r2SCAN+rVV10//rev-vdW-DF2 run on reaction SiH2I2* → SiHI2* + H* on Si-terminated IrSi(011) (axes b < a < c) precovered with 2.5 CH2CHCH2 per nm², 1.57 nm² cell (remark: the same calculation in rev-vdW-DF2 missed its lab check on clean surfaces' barriers; the layer rearranges into a higher form than its reference, and a lower one may exist) finished: reverse barrier referenced to the products adsorbed separately = 2.28 eV